First-principles data

A Ga atom (bonded to 4 O; 3.89 Å from the defect) at interstitial H (charge -1; as H on metal; nearest metals Zn at 1.5 Å, Ga at 2.5 Å, Ga at 2.7 Å, In at 2.9 Å and Ga at 3.0 Å) in amorphous InGaZnO4 (cooled at 3 K/ps) was studied in HSE06 on r2SCAN geometries (remark: such values missed their lab check; a learned potential made the glass; usually not the lowest form at this charge; includes a lasting rearrangement of the glass), where its nuclear quadrupole coupling constant C_Q of ⁷¹Ga equals -17.8 MHz.